First-principles data

Q: What does HISS give for Pt substituting for Ni (next to 12 Ni) in CrNi3 (P4/mmm) (1 in 27)?
A: The density of states within about 0.4 eV of the Fermi energy is 0.698 states/eV per atom.

Q: What does DFT-HSE06 give for substitutional S on the Te site (STe) (site 1 of 2) in hexagonal SnTe₂ (#186) (on 1 of 16 sublattice sites)?
A: The density of states within about 0.4 eV of the Fermi energy is 0.323 states/eV per atom.

Task: estimate the DFT-r2SCAN result for a neutral Ag vacancy defect (VAg) (12-fold site) in monoclinic ScAg₈Zn₄ (#12) (26-atom simulation cell).
Answer: density of states within about 0.4 eV of the Fermi energy 0.412 states/eV per atom

Task: estimate the r2SCAN+rVV10 result for Fe substituting for Al (11-fold site) in δ-Pd2Al3 (P-3m1) (1 in 18).
Answer: density of states within about 0.4 eV of the Fermi energy 0.285 states/eV per atom, DOS spin polarization near EF -12.30 %, total spin magnetic moment of the cell 3.596 μ_B and maximum spin magnetic moment on a single atom 3.441 μ_B

Task: estimate the r2SCAN+rVV10 result for Zn substituting for Cu in TiPt2Cu (P4/mmm) (1 in 8).
Answer: density of states within about 0.4 eV of the Fermi energy 0.424 states/eV per atom

Q: What does rVV10 give for trigonal Ti₂Pt₂Se₅Te₃ (#156)?
A: The density of states within about 0.4 eV of the Fermi energy is 0.543 states/eV per atom, the DOS spin polarization near EF is 8.77 % and the maximum spin magnetic moment on a single atom is 0.186 μ_B.

Task: estimate the DFT-r2SCAN result for a neutral N vacancy defect (VN) (next to 3 Nb and 3 Zr) in hexagonal HfZrNbN₃ (#187) (48-atom simulation cell).
Answer: density of states within about 0.4 eV of the Fermi energy 0.286 states/eV per atom

Task: estimate the PBEsol+SOC result for substitutional Ca on the Yb site (CaYb) in tetragonal YbCr₂Si₂ (#139) (on 1 of 5 sublattice sites) (remark: 4f moments left out).
Answer: density of states within about 0.4 eV of the Fermi energy 0.865 states/eV per atom, total spin magnetic moment of the cell 1.887 μ_B, maximum spin magnetic moment on a single atom 0.205 μ_B and magnitude of the largest atomic orbital magnetic moment 0.002 μ_B

Task: estimate the DFT-PBEsol result for Zr substituting for Ti (next to 1 Ru) in Ti4TaRu (C2/m) (1 in 24).
Answer: density of states within about 0.4 eV of the Fermi energy 1.194 states/eV per atom

Task: estimate the HSEsol result for neutral antisite Rh on the Cu sublattice (RhCu) (site 3 of 3) in rhombohedral Rh₃Cu₅ (#166) (32-atom simulation cell).
Answer: density of states within about 0.4 eV of the Fermi energy 0.641 states/eV per atom

Task: estimate the DFT-HSE06 result for tetragonal Ca₂Pd₃AgSb₄ (#115).
Answer: density of states within about 0.4 eV of the Fermi energy 0.329 states/eV per atom

Task: estimate the DFT-HSE06 result for a neutral La vacancy defect (VLa) in hexagonal LaIr₃Pt₂ (#191) (36-atom simulation cell).
Answer: density of states within about 0.4 eV of the Fermi energy 0.574 states/eV per atom